gas-phase reaction SnCl3(OiPr) → SnHCl3 + Me2CO
functional: PBE0-D3(BJ)
remark: not checked against measurements
reaction enthalpy ΔHr at T = 298 K: 71.2 kJ mol⁻¹
entropy of reaction, ΔS_rxn (T = 298 K, P = 1 bar): 173 J/(mol K)

gas-phase reaction GeMe3(iBu) → GeHMe3 + Me2C=CH2
functional: PBE0-D3(BJ)
remark: not checked against measurements
reaction enthalpy ΔHr at T = 298 K: 102.5 kJ mol⁻¹
entropy of reaction, ΔS_rxn (T = 298 K, P = 1 bar): 161 J/(mol K)